Within r2SCAN, Li5Au6Ge (Immm) is found to have a crystal density of 11.77 g/cc, an E_hull (compound itself excluded from the hull) of 21 meV atom⁻¹, an energy of cohesion of 3.14 eV/atom and a density of states at the Fermi level of 0.20 per eV per atom.
Ti2GeO6 (P42/mnm, no. 136) was studied in r²SCAN+U+rVV10, where its bulk modulus B0 equals 245 GPa.
The (310) surface of Zr5AlSn2 (I4/mcm) was studied in r2SCAN, where its surface energy γ equals 1.75 J/m^2.
Ac2TeSe (R-3m, no. 166) was studied in r²SCAN+rVV10, where its crystal density equals 8.04 g/cc, its E_hull (compound itself excluded from the hull) equals -2 meV atom⁻¹, its energy of cohesion equals 5.19 eV/atom and its density of states at the Fermi level equals 0.39 per eV per atom.
Within r2SCAN, a (3 3 1)-oriented C15 Laves phase BaRh2 surface is found to have a WF of 2.76 eV.
Within r2SCAN, niobium indium carbide MAX phase is found to have a computed band gap Eg of 0.00 eV. Experiment gives Nb2InC (P63/mmc) a band gap of 0 eV (a metal, no gap).
ScNbPd2Sn2 (R3m, no. 160) was studied in r2SCAN, where its G equals 57 GPa and its modulus of elasticity equals 148 GPa.
MgCd2Te3 (Cc, no. 9) was studied in derived from AMSET without the carriers' screening of phonons (r²SCAN's bands fitted to HSE06's, with spin-orbit coupling), and from the phonons' Boltzmann equation (r²SCAN+rVV10), where its p-type zT_max at 900 K with κ_lat extrapolated from 300 K equals 0.847.
Within PBEsol, with independent particles, DyAuIn (P-62m) (gap: HSE06, wavelength: 193, period: 100, width: 30, height: 150) is found to have a n_film(193 nm) of 1.24 and an imaginary part of the film's refractive index at 193 nm of 1.84.
Within Meep, on r²SCAN, PrGaSi (Cmcm, no. 63) is found to have a contrast of the reticle's dense line/space pattern of 93.1 % and a mask-induced best-focus difference between two pitches of 11.9 nm.
a (10-10)-oriented β-ditantalum nitride surface was studied in r2SCAN, where its WF equals 3.42 eV.
Within r²SCAN+rVV10, La4Zn2O (I4/mmm) is found to have a crystal density of 6.27 g/cc, an E_hull (compound itself excluded from the hull) of 43 meV atom⁻¹, an energy of cohesion of 4.35 eV/atom and a density of states at the Fermi level of 0.42 per eV per atom.